Crystal, Space group, lab value, Functional, Bulk modulus [GPa]
Nb3TaN4, P-6m2, -, DFT-PBEsol, 348
Zr4CN, Cmmm, -, DFT-PBEsol, 176
SnGe, F-43m, -, DFT (r2SCAN), 55
NiCo2Ti3Si3, Amm2, -, DFT-PBE, 182
GaAlIn2P3As, Cm, -, GFN1-xTB (tight binding), 70
NbTa2C3, I4/mmm, -, PET-OMAD-S (machine-learned potential), 299
Ga4Sb3P, P-43m, -, DFT-PBEsol, 58
fcc Au, -, bulk modulus = 167 GPa, DFT (r2SCAN), 153
TaVN2, Imm2, -, DFT-PBEsol, 356
PbHfSr2O6, P4/mmm, -, MACE-MPA-0 (machine-learned potential), 137
GdRuPdSi2, I-4m2, -, SevenNet-l3i5 (machine-learned potential), 145
Si2Se3S, C2, -, PET-OMat-S (machine-learned potential), 20
ZrMoN2, P-6m2, -, DFT-PBEsol, 305
Ga2AlN2As, P3m1, -, PET-OMat-S (machine-learned potential), 109
Al2CuCo, P4/mmm, -, DFT-PBEsol, 150
Al3GaIn5Sb3As6, P31m, -, PET-OMAD-S (machine-learned potential), 53